r²SCAN run on Zr4Sb2AsP (P-3m1, No. 164), (11-20)-oriented surface, 3.8 Å thin film finished: electronic DOS in a window of about ±0.2 eV centered on the Fermi energy = 0.512 states/eV per atom
GAM run on CoPt3Ni2 (Cmmm, No. 65), (010)-oriented surface, 17.0 Å thin film finished: electronic DOS in a window of about ±0.2 eV centered on the Fermi energy = 1.258 states/eV per atom, spin polarization near the Fermi level = -69.34 %, largest on-site spin moment = 2.190 μ_B
HSE06 run on Mg4IrRh3 (R-3m), (10-10) surface, 3.8 Å film finished: electronic DOS in a window of about ±0.2 eV centered on the Fermi energy = 0.526 states/eV per atom
LDA run on TaMo2Si6 (C2/m, No. 12), (001)-oriented surface, 9.0 Å thin film finished: electronic DOS in a window of about ±0.2 eV centered on the Fermi energy = 0.541 states/eV per atom
HSE06 run on YbCu2Si2 (I4/mmm) finished: electronic DOS in a window of about ±0.2 eV centered on the Fermi energy = 0.266 states/eV per atom
PBEsol run on Ti6N5 (C2/m, No. 12), (110)-oriented surface, 4.3 Å thin film finished: electronic DOS in a window of about ±0.2 eV centered on the Fermi energy = 0.771 states/eV per atom
HSEsol run on Pd3Te, thin (110)-oriented layer, thickness ≈ 14 Å, Zr substituted for the outermost Pd (remark: doubtful: the cells may differ in a second way, such as a distortion that only some of them made, so their differences needn't come from the stated change) finished: electronic DOS in a window of about ±0.2 eV centered on the Fermi energy = 0.373 states/eV per atom
HSE06 run on YNiGa (Pnma, No. 62), (010)-oriented surface, 6.4 Å thin film finished: electronic DOS in a window of about ±0.2 eV centered on the Fermi energy = 0.684 states/eV per atom
optB88-vdW run on Pt8Ni (I4/mmm, No. 139), (001)-oriented surface, 7.7 Å thin film finished: electronic DOS in a window of about ±0.2 eV centered on the Fermi energy = 1.584 states/eV per atom, spin polarization near the Fermi level = -17.32 %, largest on-site spin moment = 0.908 μ_B
r²SCAN run on Mo5Ir4Ni (P4/mmm, No. 123), (101)-oriented surface, 10.8 Å thin film finished: electronic DOS in a window of about ±0.2 eV centered on the Fermi energy = 0.794 states/eV per atom
HSE06 run on HfZr3VN5 (I4mm, No. 107), (110)-oriented surface, 4.5 Å thin film (remark: not the ground state) finished: electronic DOS in a window of about ±0.2 eV centered on the Fermi energy = 0.302 states/eV per atom, spin polarization near the Fermi level = -12.79 %, largest on-site spin moment = 2.016 μ_B
HISS run on Y6Rh5Pd (Cmmm, No. 65), (010)-oriented surface, 7.2 Å thin film (remark: doubtful) finished: electronic DOS in a window of about ±0.2 eV centered on the Fermi energy = 0.454 states/eV per atom
LDA run on NiAg2Cu4 (I4mm, No. 107) finished: electronic DOS in a window of about ±0.2 eV centered on the Fermi energy = 0.365 states/eV per atom
LDA run on IrSnS4 (C2/m), sheet, 4 layers finished: electronic DOS in a window of about ±0.2 eV centered on the Fermi energy = 0.657 states/eV per atom
PBEsol run on CaPdAgZn (R3m, No. 160), (11-20)-oriented surface, 4.4 Å thin film finished: electronic DOS in a window of about ±0.2 eV centered on the Fermi energy = 0.383 states/eV per atom
r²SCAN run on LaCoPdP2 (P4/nmm, No. 129), (110)-oriented surface, 8.2 Å thin film finished: electronic DOS in a window of about ±0.2 eV centered on the Fermi energy = 0.598 states/eV per atom
HSE06 run on SrInP (P4/nmm, No. 129), (100)-oriented surface, 10.7 Å thin film finished: electronic DOS in a window of about ±0.2 eV centered on the Fermi energy = 0.220 states/eV per atom
HSE06 run on Ti2NiAs (P21/m, No. 11), (010)-oriented surface, 5.4 Å thin film finished: electronic DOS in a window of about ±0.2 eV centered on the Fermi energy = 0.746 states/eV per atom
PBEsol run on Zr6Ga2Al, thin (10-10)-oriented layer, ~13 Å thick, indexed on the ordered crystal's axes, outermost Ga replaced by In finished: electronic DOS in a window of about ±0.2 eV centered on the Fermi energy = 1.318 states/eV per atom
HSE06 run on ScHfAg (Pnma), (001) surface, 12.1 Å film finished: electronic DOS in a window of about ±0.2 eV centered on the Fermi energy = 0.946 states/eV per atom
PBEsol run on Zr3Fe (Cmcm, No. 63), (100)-oriented surface, 8.1 Å thin film finished: electronic DOS in a window of about ±0.2 eV centered on the Fermi energy = 1.198 states/eV per atom, spin polarization near the Fermi level = -8.13 %, largest on-site spin moment = 1.268 μ_B
PBEsol run on Sc3RhIn3Sn2 (P-62m, No. 189), (10-10)-oriented surface, 12.7 Å thin film finished: electronic DOS in a window of about ±0.2 eV centered on the Fermi energy = 0.579 states/eV per atom
PBEsol run on Ir4Ni (R-3m, No. 166), (10-11)-oriented surface, 7.0 Å thin film finished: electronic DOS in a window of about ±0.2 eV centered on the Fermi energy = 1.462 states/eV per atom
PBEsol run on YCoGe2 (Cmcm, No. 63), (001)-oriented surface, 8.2 Å thin film finished: electronic DOS in a window of about ±0.2 eV centered on the Fermi energy = 0.704 states/eV per atom
r²SCAN run on Mo3N2 (R-3m), (10-11) surface, 7.3 Å film finished: electronic DOS in a window of about ±0.2 eV centered on the Fermi energy = 0.505 states/eV per atom
rMS-RPBEl run on ZrTa5Ru6 (P2/m, No. 10), (001)-oriented surface, 13.6 Å thin film finished: electronic DOS in a window of about ±0.2 eV centered on the Fermi energy = 0.663 states/eV per atom
r²SCAN+SOC run on Rh3Ga (Pm-3m, No. 221), (311)-oriented surface, 11.4 Å thin film finished: electronic DOS in a window of about ±0.2 eV centered on the Fermi energy = 1.158 states/eV per atom
mBEEF run on ZrMo2B4 (Immm), (100) surface, 7.8 Å film finished: electronic DOS in a window of about ±0.2 eV centered on the Fermi energy = 0.440 states/eV per atom
HSEsol run on Ti3Ru (Immm, No. 71) finished: electronic DOS in a window of about ±0.2 eV centered on the Fermi energy = 0.762 states/eV per atom, mean Fermi speed = 3.224 10⁵ m/s
PBEsol run on Pd5Se (C2/m) finished: electronic DOS in a window of about ±0.2 eV centered on the Fermi energy = 0.739 states/eV per atom, modulus of rigidity (Hill average) = 42.99 GPa, Hill-averaged Young's modulus = 119.3 GPa, Hill-averaged Poisson ratio = 0.388, v_L (polycrystal) = 4.553 km s⁻¹, v_t (polycrystal) = 1.948 km s⁻¹
LDA run on PtPd8As2 (C2/m, No. 12), (110)-oriented surface, 7.7 Å thin film finished: electronic DOS in a window of about ±0.2 eV centered on the Fermi energy = 0.654 states/eV per atom
HSE06 run on CaPdIn2, thin (001)-oriented layer, thickness ≈ 8 Å, Al substituted for the outermost In (remark: doubtful) finished: electronic DOS in a window of about ±0.2 eV centered on the Fermi energy = 0.393 states/eV per atom